DFT results

r²SCAN+rVV10 predicts that the reaction O-H* + Ta(NMe2)5 → O-Ta(NMe2)4* + HNMe2 (first ligand exchange) on hydroxylated HfO2 (monoclinic) (001), 7.6 bridging OH/nm^2 (in-plane supercell area 1.06 nm²) (remark: crowded by its periodic images) has a transition-state Bader charge of the reacting H atom of 0.57 e, a transition-state Bader charge of the reacting Ta atom of 2.73 e and a transition-state Bader charge of the reacting N atom of -1.19 e.